{"compound": "gas-phase dissociative ionization e⁻ + AsMe2(NHMe) → AsMe(NHMe)⁺ + CH3 + 2 e⁻", "method": "PBE0-D3(BJ)//ωB97X-D3(BJ)", "remark": "not checked against measurements", "thermochemical threshold energy at 0 K [eV]": 9.12}